Computed values

1. Cu2Co2TeO6 [C2/m]: r²SCAN mean distance from the Cu site to its 2 nearest neighbours 1.840 Å
2. RbCuAg2Se2 [C2/m]: HSE06 mean distance from the Cu site to its 2 nearest neighbours 2.285 Å
3. CsRb3Cu2Sn2 [Pm, No. 6]: GGA-PBEsol mean distance from the Cu site to its 2 nearest neighbours 2.490 Å
4. Cu2Nb2SeS5 [Cm, No. 8]: r²SCAN mean distance from the Cu site to its 2 nearest neighbours 2.279 Å